DFT results

DFT (r2SCAN) run on Ba3SeTe2 (space group P-3m1) finished: length of lattice vector a = 4.889 angstrom, cell parameter along the c axis = 12.01 angstrom, crystallographic density Dx = 4.983 g/cm^3, ⟨dNN⟩ = 3.439 angstrom
hybrid DFT (HSE06) run on CsMgAgS2 (space group Cmme), -3% biaxial strain in the (010) plane finished: length of lattice vector a = 6.100 angstrom, b lattice parameter = 14.64 angstrom, cell parameter along the c axis = 6.075 angstrom, crystallographic density Dx = 4.031 g/cm^3, ⟨dNN⟩ = 2.622 angstrom, shortest S–neighbor distance in the first coordination shell = 2.369 angstrom
DFT (r2SCAN) run on barium aluminum niobate (space group Fm-3m), +3% uniaxial strain parallel to [111] finished: length of lattice vector a = 8.028 angstrom, crystallographic density Dx = 6.302 g/cm^3, ⟨dNN⟩ = 2.157 angstrom, shortest Al–neighbor distance in the first coordination shell = 1.992 angstrom, longest center-to-vertex distance in the Al coordination polyhedron = 1.992 angstrom, average transverse strain = -0.538 %
r²SCAN+D3(BJ) run on ZrSn2S4Se2 (space group P3m1), at 1 GPa finished: length of lattice vector a = 3.696 angstrom, cell parameter along the c axis = 17.59 angstrom, crystallographic density Dx = 4.906 g/cm^3, ⟨dNN⟩ = 2.593 angstrom, shortest Zr–neighbor distance in the first coordination shell = 2.550 angstrom, longest center-to-vertex distance in the Zr coordination polyhedron = 2.683 angstrom
DFT (r2SCAN) run on zinc aluminum selenide (space group P-42m) finished: length of lattice vector a = 5.450 angstrom, cell parameter along the c axis = 5.639 angstrom, crystallographic density Dx = 4.316 g/cm^3, ⟨dNN⟩ = 2.417 angstrom, average distance from Se to its 3 nearest neighbors = 2.427 angstrom [experimental value: ZnAl2Se4 (I-4): density 4.37 g/cm³ (direct experimental density, not x-ray)]
hybrid DFT (HSE06) run on RbAu2PSe4 (space group I222) finished: length of lattice vector a = 6.437 angstrom, b lattice parameter = 8.527 angstrom, cell parameter along the c axis = 9.014 angstrom, crystallographic density Dx = 5.546 g/cm^3, ⟨dNN⟩ = 2.464 angstrom
DFT-PBEsol run on PdFeOTe (space group P4/nmm) finished: length of lattice vector a = 3.867 angstrom, cell parameter along the c axis = 8.293 angstrom, crystallographic density Dx = 8.191 g/cm^3, ⟨dNN⟩ = 2.332 angstrom, shortest Pd–neighbor distance in the first coordination shell = 2.729 angstrom, longest center-to-vertex distance in the Pd coordination polyhedron = 2.735 angstrom
DFT (r2SCAN) run on NaScPb2O6 (space group R3) finished: length of lattice vector a = 5.586 angstrom, cell parameter along the c axis = 14.74 angstrom, crystallographic density Dx = 7.231 g/cm^3, ⟨dNN⟩ = 2.131 angstrom, shortest Pb–neighbor distance in the first coordination shell = 2.125 angstrom, longest center-to-vertex distance in the Pb coordination polyhedron = 2.276 angstrom
DFT (r2SCAN) run on AgTlSSe (space group I212121) finished: length of lattice vector a = 5.958 angstrom, b lattice parameter = 6.121 angstrom, cell parameter along the c axis = 12.01 angstrom, crystallographic density Dx = 6.421 g/cm^3, ⟨dNN⟩ = 2.576 angstrom, average distance from Ag to its 4 nearest neighbors = 2.596 angstrom
DFT (r2SCAN) run on Sc2InAlN4 (space group P2/m), +3.6% uniaxial strain parallel to [100] finished: length of lattice vector a = 5.577 angstrom, b lattice parameter = 3.135 angstrom, cell parameter along the c axis = 5.524 angstrom, crystallographic density Dx = 5.313 g/cm^3, ⟨dNN⟩ = 2.192 angstrom, shortest In–neighbor distance in the first coordination shell = 2.244 angstrom
DFT (r2SCAN) run on CaTe (space group P63/mmc), at 1.5 GPa finished: length of lattice vector a = 4.399 angstrom, cell parameter along the c axis = 7.560 angstrom, crystallographic density Dx = 4.396 g/cm^3, ⟨dNN⟩ = 3.166 angstrom, ⟨dNN⟩ (Ca site, 6-fold coordination) = 3.166 angstrom [experimental value: CaTe (B1, Fm-3m) at ambient pressure: density 4.33 g/cm³]
DFT-PBEsol run on PdSe2 (space group P21/c), at 2 GPa finished: length of lattice vector a = 3.909 angstrom, b lattice parameter = 5.981 angstrom, cell parameter along the c axis = 6.091 angstrom, crystallographic density Dx = 7.413 g/cm^3, ⟨dNN⟩ = 2.457 angstrom, shortest Se–neighbor distance in the first coordination shell = 2.431 angstrom [experimental value: PdSe2 (distorted pyrite-type orthorhombic, Pbca) at ambient pressure: density 6.77 g/cm³]